Crystal  Case  Theory  Remark  Result
bare Ru(0001)  reaction Ru(chd)(CO)3 → Ru(chd)(CO)3* (between the inhibitors; Ru(chd)(CO)3 = tricarbonyl(1,3-cyclohexadiene)ruthenium) at a full inhibitor layer of (dimethylamino)trimethylsilane (bound by SiMe3(NMe2) → SiC5H14N* + ½ H2; 1.9 per nm²), 1.57 nm² cell, gas at 10 Pa  transition-state theory on optB88-vdW//r2SCAN+rVV10  not checked against measurements; from a constrained structure, not a true saddle; the inhibitors move aside, over an unknown barrier; the top may be a constrained point on the way into the layer; with estimated vibrations  base-10 logarithm of the per-site net rate in s⁻¹ at 150 °C, assuming no competing reactions 3.4; base-10 logarithm of the per-site net rate in s⁻¹ at 250 °C, assuming no competing reactions 2.4; base-10 logarithm of the per-site net rate in s⁻¹ at 350 °C, assuming no competing reactions 1.7
encounter complex of TiBr4 and (CH3)3CNH2 in the gas-phase protolysis yielding Ti((CH3)3CNH)Br3 and HBr  2S+1 = 1  r2SCAN-D4//ωB97X-D3(BJ)  not checked against measurements  enthalpy relative to the separated reactants at 298 K -54.7 kJ mol⁻¹